Simulation summary

Crystal, Case, Theory, Remark, Equilibrium charge state with EF = E_VBM of GaAs [e], Stable charge state for the Fermi level at the GaAs conduction band minimum [e]
As dangling bond (backed by two Ga) with O in place of the As near the interface of Al2O3 on As-terminated GaAs(001), "depth 0.7 Å in the GaAs, upper As-terminated (001) face against Al2O3, interface 1", HISS, one site in one model; shallow levels aren't counted; the carrier is trapped on other atoms nearby, 1, 0.00